Simulation summary

AlGePSr2 (P21/m) by HISS → theoretical band gap 0.94 eV
Y6P5As (C2/m) by HSE06 → theoretical band gap 0.00 eV
CaO6Sr5 (C2/m), (010) surface plane, 10.8 Å thick by HSE06 → theoretical band gap 2.87 eV
AlNiP (F-43m), (110) surface plane, 15.4 Å thick by HSE06 → theoretical band gap 0.00 eV